substrate-free HfO2 film 6 cation layers thick, cut parallel to the (001) plane of the monoclinic P21/c crystal, 2×1 cell, bare, 1 Be on Hf sites and 1 O vacancy per 53 Å² cell, dopants in the outermost cation layer by PBEsol on r²SCAN+rVV10 geometries (remark: the same calculation in r2SCAN+rVV10 missed its lab check; the doped film is only metastable with the dopants in the middle) → Be segregation energy relative to the film centre, negative when favourable -2.332 eV per Be